[HSE] Ti2Si2O7 (C2/m) (remark: doubtful: the run may have ended in a false, metastable or unconverged electronic or spin state): maximum atom-resolved spin moment = 0.869 μB
[DFT-LDA] tetragonal Ni5Pt3 (P4/mmm): net magnetization = 0.49 μB/atom
[HSE] orthorhombic KAsS3 (Immm): theoretical density = 2.376 g/cm³, mean NN distance = 2.406 Å, length of lattice vector a = 7.113 Å, b-axis lattice constant = 8.649 Å, c lattice constant = 9.553 Å, mean bond length between the K site and its 18 nearest neighbours = 3.938 Å
[SevenNet-0 (machine-learned potential)] rhombohedral Cu4Zn2Ni (R3m) (remark: without LO-TO splitting): top zone-centre optical mode = 264 cm⁻¹